Calculated properties

formula; system; method; remark; result
La2O3(0001) (hexagonal, hydroxylated, 10.0 OH/nm²); C atom (bonded to O and 2 C) of intact adsorbed hexafluoroacetylacetone (enol), coverage 0.83 per nm²; r2SCAN+rVV10; "one of several forms of this termination; the surface is metastable, as it has a lower form; a bond of the surface opens"; "bond length C-O 1.30 Å; shortest bond length C-C 1.36 Å; longest bond length C-C 1.52 Å; height above the adsorbate-free surface's top heavy atom 1.9 Å"
bare bixbyite In2O3(111); C atom (bonded to O and 2 C, and to O of the surface) of intact adsorbed hexafluoroacetylacetone (enol), coverage 0.56 per nm²; r2SCAN+rVV10; -; "bond length C-O 1.45 Å; shortest bond length C-C 1.49 Å; longest bond length C-C 1.54 Å; bond length C-O (to the surface) 1.41 Å; height above the adsorbate-free surface's top heavy atom 1.3 Å"
bare (0001)-oriented β-Si3N4 surface; "C atom (in C12H9Co2O6; bonded to O and Co, and to N of the surface; one of 2 alike) of reacted dicobalt hexacarbonyl tert-butylacetylene (split into C12H9Co2O6 (on N and Si) and H (on N)), coverage 0.67 per nm²"; r2SCAN+rVV10; "the surface is metastable, as it has a lower form; other products may be lower"; "bond length C-O 1.30 Å; bond length C-Co 1.90 Å; bond length C-N (to the surface) 1.43 Å; height above the adsorbate-free surface's top heavy atom 0.9 Å"
pristine Al(111); "C atom (in C4O4W; bonded to O and W; one of 4 alike) of the adsorbed product of the step W(CO)5* → W(CO)4* + CO* (earlier: W(CO)6 dissociates at its bond to CO), coverage 0.91 per nm²"; r2SCAN+rVV10; the product may have lower forms; "bond length C-O 1.15 Å; bond length C-W 2.00 Å; height above the adsorbate-free surface's top heavy atom 3.4 Å"